Computed values

With PET-OMat-S (machine-learned potential), we obtain for MgPtAs (space group F-43m) a formation energy per atom of -0.6 eV per atom.
With HSE06, we obtain for a neutral Y vacancy (VY) in Y2FeAl4Ge2 (space group I4/mmm) (pure-element reservoirs, 36-atom supercell) (remark: doubtful: it includes the strain energy of another functional's geometry) a defect formation enthalpy ΔHf of 3.9 eV.
Calculations on W3VS7Se (space group P3m1) with r²SCAN+D3(BJ) yield a density of states N(E) averaged over approximately EF ± 0.4 eV of 0.119 states/eV per atom, a spin polarization near EF of -44.23 % and a maximum spin magnetic moment on a single atom of 0.928 Bohr magnetons.
Calculations on a neutral Ga vacancy in In4Ga2As5Sb (space group P2) (24-atom cell, from the pure elements) with PET-MAD-S 1.6 (machine-learned potential) yield a defect formation enthalpy ΔHf of 3.5 eV.
Calculations on a neutral Ir vacancy (VIr) (5-fold site) in Zr2Ir3PtSi4 (space group P-4m2) (pure-element reservoirs, 40-atom supercell) with HSE06 (remark: doubtful: it includes the strain energy of another functional's geometry) yield a defect formation enthalpy ΔHf of 3.0 eV.
Calculations on rock-salt TmAs (space group Fm-3m) with BEEF-vdW yield a density of states N(E) averaged over approximately EF ± 0.2 eV of 3.193 states/eV per atom, a Fermi velocity averaged over the Fermi surface of 1.228 10⁵ m/s, a spin polarization near EF of -82.78 % and a maximum spin magnetic moment on a single atom of 1.496 Bohr magnetons.
With r2SCAN, we obtain for Hf2SiGeO8 (space group I-4m2) a formation energy per atom of -3.2 eV per atom.
With LAK, we obtain for a neutral He interstitial defect (He_{i}) in Ca5Ge3 (space group I4/mcm) (periodic cell with 32 atoms) (remark: doubtful: the average over energy may be far from the value at the Fermi level itself, and can even change the other way) a density of states N(E) averaged over approximately EF ± 0.4 eV of 0.417 states/eV per atom.